Computed values

Compound	Symmetry	System	Theory	Remark	Result
Ti3Mn3InSb	Amm2	+2.4% biaxial strain in the (001) plane, other dimensions held	DFT-PBEsol	doubtful	DOS within ~0.2 eV of EF 0.876 states/eV per atom; spin polarization near the Fermi level -12.16 %; maximum local spin moment 2.624 Bohr magnetons; strain energy 12.94 meV atom⁻¹; ⟨σ∥⟩ (tension positive) 5.580 GPa
GaBNSb	P-6m2	-	DFT (LDA)	doubtful	DOS within ~0.2 eV of EF 0.033 states/eV per atom